Formula & System & Theory & Remark & Result \\
\hline
Si2H6* + F* → SiH3SiH2* + HF* reaction on the tetragonal polymorph of MoSi2, (110) surface, Mo/Si-terminated & - & harmonic transition-state theory on RPBE//rev-vdW-DF2 & an adsorbate has partly split & lg(kf/s⁻¹) at 200 °C, site-normalised, unit coverages 1.8; lg(kf/s⁻¹) at 300 °C, site-normalised, unit coverages 3.8; lg(kf/s⁻¹) at 400 °C, site-normalised, unit coverages 5.1; log10 of the backward rate constant in site⁻¹ s⁻¹ at 300 °C and unit coverages 8.9 \\
reaction IrO(MeCp)* → Ir(MeCp)* + O* on Ir(100) & - & harmonic transition-state theory on r2SCAN+rVV10//rev-vdW-DF2 & the same calculation in rev-vdW-DF2 missed its lab check on barriers; an adsorbate's ring lies on the surface, and has nearly left its metal & base-10 logarithm of the forward reaction rate constant in s⁻¹ at 200 °C 6.9; base-10 logarithm of the forward reaction rate constant in s⁻¹ at 300 °C 7.9; base-10 logarithm of the forward reaction rate constant in s⁻¹ at 400 °C 8.6 \\
H atom transfer from adsorbed AlH2F to the Al-terminated Ni2Al3(10-11) surface, leaving AlHF* & - & harmonic transition-state theory on RPBE//rev-vdW-DF2 & - & base-10 logarithm of the forward reaction rate constant in s⁻¹ at 200 °C 8.8; base-10 logarithm of the forward reaction rate constant in s⁻¹ at 300 °C 9.5; base-10 logarithm of the forward reaction rate constant in s⁻¹ at 400 °C 10.1; log10 of the backward rate constant in site⁻¹ s⁻¹ at 300 °C and unit coverages 8.0; log10 of the reaction probability per gas-surface collision at 300 °C 0.0 \\
reaction Al(CH3CH(CH2)CH3)(CH3O)* → Al(CH3CH(CH2)CH3)* + CH3O* on Al-terminated D023-ZrAl3(110) & - & harmonic transition-state theory on r2SCAN+rVV10//rev-vdW-DF2 & the same calculation in rev-vdW-DF2 missed its lab check on barriers & base-10 logarithm of the forward reaction rate constant in s⁻¹ at 200 °C 5.6; base-10 logarithm of the forward reaction rate constant in s⁻¹ at 300 °C 6.7; base-10 logarithm of the forward reaction rate constant in s⁻¹ at 400 °C 7.6; log10 of the backward rate constant in site⁻¹ s⁻¹ at 300 °C and unit coverages 8.4 \\
reaction Cu(dmap)2* → Cu(CH3N(CH3)CH2CH(CH2)O)(dmap)* + H* on Al-terminated θ-CuAl2(001) precovered with 2.7 C2H5 per nm², dmap being 1-dimethylamino-2-propoxide & 1.83 nm² cell, dmap: 1-dimethylamino-2-propoxide & harmonic transition-state theory on optB88-vdW//rev-vdW-DF2 & the same calculation in rev-vdW-DF2 missed its lab check on clean surfaces' barriers; the surface itself rearranges; an adsorbed state may be short-lived; may be too fast, as any rise to the separated fragments isn't counted & base-10 logarithm of the forward reaction rate constant in s⁻¹ at 200 °C -2.0; base-10 logarithm of the forward reaction rate constant in s⁻¹ at 300 °C 0.7; base-10 logarithm of the forward reaction rate constant in s⁻¹ at 400 °C 2.5 \\
cyclopentadienyl formation on Rh(100) via cyclo[CH(O)CHCHCHCH]* → C5H5* + O* & - & harmonic transition-state theory on RPBE//rev-vdW-DF2 & - & base-10 logarithm of the forward reaction rate constant in s⁻¹ at 200 °C 6.0; base-10 logarithm of the forward reaction rate constant in s⁻¹ at 300 °C 7.3; base-10 logarithm of the forward reaction rate constant in s⁻¹ at 400 °C 8.3; log10 of the backward rate constant in site⁻¹ s⁻¹ at 300 °C and unit coverages -1.1 \\
reaction Ni(tmeda)Cl2* → Ni(tmeda)Cl* + Cl* on Al-terminated NiAl(100) & tmeda: tetramethylethylenediamine & harmonic transition-state theory on optB88-vdW//rev-vdW-DF2 & the same calculation in rev-vdW-DF2 missed its lab check on barriers; it probably has a faster way to split & base-10 logarithm of the forward reaction rate constant in s⁻¹ at 200 °C 11.6; base-10 logarithm of the forward reaction rate constant in s⁻¹ at 300 °C 11.7; base-10 logarithm of the forward reaction rate constant in s⁻¹ at 400 °C 11.9; log10 of the backward rate constant in site⁻¹ s⁻¹ at 300 °C and unit coverages 9.1; log10 of the reaction probability per gas-surface collision at 300 °C 0.0 \\
the reaction H2O* + Cl* → HCl* + OH* on Al/Cu-terminated η2-CuAl(001) (axes b < c < a) & - & harmonic transition-state theory on rev-vdW-DF2 & this method missed its lab check on barriers; a lower minimum lies just before the saddle & lg(kf/s⁻¹) at 200 °C, site-normalised, unit coverages 4.6; lg(kf/s⁻¹) at 300 °C, site-normalised, unit coverages 6.3; lg(kf/s⁻¹) at 400 °C, site-normalised, unit coverages 7.5 \\
elementary step Al(CH3)2* + RuCl4* → Al(CH3)2Cl* + RuCl3* on Al/Ru-terminated RuAl(110) & - & harmonic transition-state theory on optB88-vdW//rev-vdW-DF2 & the same calculation in rev-vdW-DF2 missed its lab check on barriers & lg(kf/s⁻¹) at 200 °C, site-normalised, unit coverages 6.6; lg(kf/s⁻¹) at 300 °C, site-normalised, unit coverages 7.7; lg(kf/s⁻¹) at 400 °C, site-normalised, unit coverages 8.4; log10 of the backward rate constant in site⁻¹ s⁻¹ at 300 °C and unit coverages 10.8 \\
Mo((CH3)3CN)2(N(CH3)2)2* → Mo(CH3C(CH2)(CH3)N)((CH3)3CN)(N(CH3)2)2* + H* on Mo(321) with 5.4 CH3/nm² preadsorbed & slab cell with a surface area of 1.67 nm² & harmonic transition-state theory on RPBE//rev-vdW-DF2 & the layer rearranges into a higher form than its reference, and a lower one may exist; an adsorbed state may be short-lived; the search may have missed a lower arrangement of the layer; may be too fast, as any rise to the separated fragments isn't counted; the reactant is unbound in this method, so this means little & base-10 logarithm of the forward reaction rate constant in s⁻¹ at 200 °C 7.4; base-10 logarithm of the forward reaction rate constant in s⁻¹ at 300 °C 8.3; base-10 logarithm of the forward reaction rate constant in s⁻¹ at 400 °C 9.0 \\
reaction TiCpCl3* → TiCpCl2* + Cl* on Si-terminated C54-TiSi2(111) precovered with 13.9 H per nm² & slab cell with a surface area of 1.36 nm² & harmonic transition-state theory on optB88-vdW//rev-vdW-DF2 & the same calculation in rev-vdW-DF2 missed its lab check on clean surfaces' barriers; the surface itself rearranges; may include a further rebuilding of the surface; may be too fast, as any rise to the separated fragments isn't counted & base-10 logarithm of the forward reaction rate constant in s⁻¹ at 200 °C 2.5; base-10 logarithm of the forward reaction rate constant in s⁻¹ at 300 °C 4.1; base-10 logarithm of the forward reaction rate constant in s⁻¹ at 400 °C 5.2; log10 of the reactive sticking probability at 300 °C, assuming no blocking by the layer -7.2 \\
the reaction cyclo[C(CHCH3)CHCHCHCH]* → cyclo[C(CHCH2)CHCHCHCH]* + H* on Ni/Si-terminated NiSi(010) (axes b < a < c) & - & harmonic transition-state theory on rev-vdW-DF2 & this method missed its lab check on barriers & base-10 logarithm of the forward reaction rate constant in s⁻¹ at 200 °C -0.2; base-10 logarithm of the forward reaction rate constant in s⁻¹ at 300 °C 2.0; base-10 logarithm of the forward reaction rate constant in s⁻¹ at 400 °C 3.6; log10 of the backward rate constant in site⁻¹ s⁻¹ at 300 °C and unit coverages 1.3; log10 of the reaction probability per gas-surface collision at 300 °C 0.0 \\
reaction WH2Cp2* + H* → WH2(Cp)* + CpH* on W(110) & - & harmonic transition-state theory on RPBE//rev-vdW-DF2 & an adsorbate's ring lies on the surface, and has nearly left its metal; the saddle is only one stage's, and another may be higher; the barrier may be far too high, as the path may not begin at the reactant's lowest pose; DFT didn't follow the whole path & lg(kf/s⁻¹) at 200 °C, site-normalised, unit coverages -1.1; lg(kf/s⁻¹) at 300 °C, site-normalised, unit coverages 1.4; lg(kf/s⁻¹) at 400 °C, site-normalised, unit coverages 3.1 \\
the reaction (Cp)* → cyclo[CCHCHCHCH]* + H* on Mo/N-terminated β-Mo2N(001) & - & harmonic transition-state theory on r2SCAN+rVV10//rev-vdW-DF2 & the same calculation in rev-vdW-DF2 missed its lab check on barriers & base-10 logarithm of the forward reaction rate constant in s⁻¹ at 200 °C 7.5; base-10 logarithm of the forward reaction rate constant in s⁻¹ at 300 °C 8.5; base-10 logarithm of the forward reaction rate constant in s⁻¹ at 400 °C 9.2; log10 of the backward rate constant in site⁻¹ s⁻¹ at 300 °C and unit coverages 5.6 \\
Si3H8* → SiH3SiHSiH3* + H* on Si-terminated PtSi(011) (b < a < c) with 6.3 Cl nm⁻² preadsorbed & slab cell with a surface area of 1.58 nm² & harmonic transition-state theory on rev-vdW-DF2 & this method missed its lab check on clean surfaces' barriers; the surface itself rearranges & base-10 logarithm of the forward reaction rate constant in s⁻¹ at 200 °C 2.7; base-10 logarithm of the forward reaction rate constant in s⁻¹ at 300 °C 4.0; base-10 logarithm of the forward reaction rate constant in s⁻¹ at 400 °C 5.0; log10 of the backward rate constant in site⁻¹ s⁻¹ at 300 °C and unit coverages 7.8; log10 of the reactive sticking probability at 300 °C, assuming no blocking by the layer -9.7 \\
loss of one H atom from adsorbed CNH2 to the Co/Si-terminated CoSi2(110) surface, leaving CNH* and H* & - & harmonic transition-state theory on RPBE//rev-vdW-DF2 & - & base-10 logarithm of the forward reaction rate constant in s⁻¹ at 200 °C 2.0; base-10 logarithm of the forward reaction rate constant in s⁻¹ at 300 °C 3.9; base-10 logarithm of the forward reaction rate constant in s⁻¹ at 400 °C 5.2; log10 of the backward rate constant in site⁻¹ s⁻¹ at 300 °C and unit coverages 2.4 \\